DFT results

Within CCSD(T)//ωB97X-D3(BJ), gas-phase silyl group transfer between Si(CH3)4 and SiH4 producing CH3Si(CH3)2SiH3 and CH4 (remark: not checked against measurements) is found to have an enthalpy barrier at 298 K with respect to the free reactants on the singlet potential energy surface of 334.9 kJ mol⁻¹. An O atom (bonded to 2 Ga and 1 Zn; 3.43 Å from the defect) at interstitial H (charge -1; as a hydroxyl; nearest metals Ga at 2.4 Å, Zn at 2.5 Å, Ga at 2.6 Å, Zn at 2.6 Å and Zn at 3.0 Å) in amorphous InGaZnO4 with a low mass density of 5.24 g cm⁻³ was studied in HSE06 on r²SCAN geometries (remark: such values missed their lab check; a learned potential made the glass; metals trap two of the electrons, and in HSE06 such forms are almost never as stable as charge +1; includes a lasting rearrangement of the glass), where its electric quadrupole coupling constant C_Q of the O-17 nucleus equals -4.15 MHz. MoO2Cl2 adsorbed on Si(100)-(2×1), with one F on each dimer atom (coverage 0.85 per nm², intact) was studied in r²SCAN+rVV10 (remark: a bond of the surface opens), where its deformation energy of the surface equals 1.67 eV, its adsorbate distortion energy equals 1.91 eV, its adsorbate-slab interaction energy, excluding deformation energies equals -4.43 eV, its non-local van der Waals contribution to the adsorption energy equals -0.41 eV, its adsorption-induced change in zero-point energy equals 0.02 eV and its ω_max of the adsorbate (harmonic) equals 1035 cm⁻¹. Within RPBE//rev-vdW-DF2, atomic O adsorbed on Ru(0001) precovered with 5.9 N per nm² (1.02 nm² cell) (remark: the same calculation in rev-vdW-DF2 missed its lab check on clean surfaces) is found to have an E_form using H2O gas and H2 gas as references of 0.59 eV and a change in adsorbate binding energy from the clean surface (positive = weakened, negative = strengthened) of 0.77 eV. Within r²SCAN on HSE06 geometries, a vacancy of C in C (Fd-3m) (charge -2, spin 1, about C3v symmetry, nucleus: C with 4 C at 1.53 to 1.55 Å, 2.44 Å from the atom with the most spin, mean of 3 alike) is found to have a spin density integrated over the atom's Voronoi cell of 0.028 electrons. An O atom (bonded to 1 In and 2 Ga; 2.69 Å from the defect) at an O vacancy holding one H (charge -1; as H on metal; the missing O was bonded to 3 In and 1 Ga; nearest metals Ga at 1.7 Å, In at 1.8 Å, In at 2.5 Å, Ga at 3.6 Å and Ga at 3.7 Å) in amorphous InGaO_x (In/Ga = 1/1) was studied in LAK on r²SCAN geometries (remark: such values missed their lab check; a learned potential made the glass; metals trap two of the electrons, and in HSE06 such forms are almost never as stable as charge +1), where its electric quadrupole coupling constant C_Q of the O-17 nucleus equals 3.85 MHz. Within DD-r²SCAN + one-dimensional multiphonon theory with HSE06 coupling, the P–H complex (P_Si–H_i) in 4H-SiC (P63mc) (Si(h) site, total magnetization 1 μ_B (q = +1) and 0 μ_B (q = 0), metastable structure at q = 0) (remark: one charge is never the lowest (negative U); from an extrapolated curve; other routes probably dominate; such values missed their lab check badly, and real capture can be far faster) is found to have a direct multiphonon electron capture cross-section at 300 K, charge state +1 of 2.3e-21 cm². Within DFT (r2SCAN), an O atom (bonded to 3 Hf at 1.99 to 2.52 Å; 4.1 Å into the amorphous HfO2 from the electrode's outer plane) in a stack of amorphous HfO2 between TaN(001) electrodes (remark: one small model of the interface) is found to have a q_Bader(O) in the ground state of -1.32 e and an electron gain Δn at the core-hole site (bands within ~1 eV of EF) of 0.00. Within RPBE//rev-vdW-DF2, an adlayer of MoCp on Mo/Si-terminated tetragonal MoSi2(110) (in-plane cell area 1.25 nm²) (remark: not checked against measurements; at best metastable in rev-vdW-DF2) is found to have an E_f per adsorbate at 4.0 nm⁻² (average, referenced to Mo(s), CH4(g) and H2(g)) of 7.13 eV. Within r²SCAN ΔSCF on HSE06 geometries, an N atom (bonded to 3 Si at 1.70 to 1.79 Å; 3.4 Å from the defect's centre; 3.7 Å into the amorphous Si3N4 from the interface) at a Si dangling bond (backed by two N and one O) (charge 0; spin moment 1 μB; 0.7 Å into the amorphous Si3N4 from the interface) in a stack of SiO2 on Si3N4 (remark: atoms' shifts narrowly missed their lab check; one small model of the interface; the mean of any spin-split line) is found to have a N 1s binding energy shift relative to the average inside the defect-free amorphous Si3N4 of 0.30 eV. the gas-phase dissociative ionization e⁻ + In(O)Me → InO⁺ (as loosely held pieces) + CH3 + 2 e⁻ was studied in B2GP-PLYP-D3(BJ)//ωB97X-D3(BJ) (remark: not checked against measurements), where its 0 K thermochemical limit for the reaction equals 11.14 eV. gaseous AlH2(OiPr) (name: dihydrido(isopropoxo)aluminium) was studied in ωB97X-D3(BJ), where its vibrational zero-point energy equals 3.060 eV. A Ga atom (bonded to 5 O; 3.43 Å from the defect) at an O vacancy (charge +2; the missing O was bonded to 3 In and 1 Zn; nearest metals In at 2.4 Å, In at 2.4 Å, In at 2.5 Å, Zn at 2.5 Å and Zn at 3.2 Å) in amorphous InGaZnO_x (In/Ga/Zn molar ratio 4/1/1) was studied in DFT (r2SCAN) (remark: not checked against measurements; a learned potential made the glass; without the cell's charged background, about 0.2 eV higher per unit of positive charge; with the core hole its sign may differ), where its ΔEB(Ga 1s, initial state) with respect to the pristine-film Ga average equals 0.11 eV and its defect-induced initial-state shift in the Ga 1s binding energy of the same atom equals 0.13 eV. atomic O adlayer on Si-terminated C54-TiSi2(111) (in-plane cell area 1.36 nm²) was studied in rev-vdW-DF2 (remark: the surface itself rearranges; lies above a mixture of thinner and denser layers in rev-vdW-DF2; may be far too high, as forms that rebuild the surface were set aside), where its work function Φ at 15.4 nm⁻² equals 6.01 eV and its mean Bader charge per adsorbate at 15.4 per nm² equals -1.53 e. A Bi substitutional on La in hexagonal La2O3 was studied in r²SCAN with HSE06 band edges (remark: spin-orbit coupling matters here, and is left out; r2SCAN misplaces the host's 4f levels; a charge may not be stable; the host's gap may be too narrow), where its (3−/2−) charge transition level above the VBM equals 4.13 eV, its (3−/2−) charge transition level below the CBM equals 1.15 eV, its (4−/3−) charge transition level above the VBM equals 4.34 eV and its (4−/3−) charge transition level below the CBM equals 0.95 eV. Within LAK on r²SCAN geometries, monoclinic β-Ga2O3 (C2/m) with 1.11% of the O atoms replaced by Cl (6.3×10²⁰ cm⁻³) (periodic array of neutral dopants, site beside 3 Ga (1 of them tetrahedral), at the undoped r2SCAN lattice, no spin-orbit coupling) (remark: not checked against measurements) is found to have a free-electron-to-donor ratio n/ND of 1.